Formula; Symmetry; Theory; Result
titanium monohydride (TiH); #166; r²SCAN; "ρ 4.08 g/cm³; atomisation energy per atom 3.87 eV per atom; DOS at the Fermi level 0.766 per eV per atom"
Li₂MnCr₂F₁₀; #102; r2SCAN+U; "degree of spin polarisation of a current flowing in the best direction 0.0 %; maximum altermagnetic spin splitting 0.00 eV; average AM spin splitting 0.000 eV; stabilization energy of the best altermagnetic state over the best non-altermagnetic state -0.5 meV per magnetic atom"
ThRuTe; #216; r²SCAN; volume per atom 25 Å³ per atom
TiCuZn₂; #225; r²SCAN; net magnetic moment μ 0.0 μB/atom
LaUO₄; #15; GGA-PBE; "ρ 8.30 g/cm³; energy relative to competing phases 22 meV/atom; atomisation energy per atom 7.23 eV per atom"
ZrMnSi; #62; r²SCAN; formation energy per atom -0.8 eV per atom
Rh3AgZn4; Im-3m; r²SCAN; "shear modulus G 75 GPa; Young's modulus 197 GPa"
YBiPoSe₂; #160; optB86b-vdW; "ρ 7.26 g/cm³; energy relative to competing phases 35 meV/atom"
Cs₂Sr₃I₈; #166; r²SCAN; volume per atom 62 Å³ per atom
Cs₄ZrSe₄; #121; GGA-PBE; formation energy per atom -1.3 eV per atom
TiTa₂V₃; #166; GGA-PBE; formation energy per atom 0.0 eV per atom
BaBeB₂O₅; #4; r²SCAN; net magnetic moment μ 0.0 μB/atom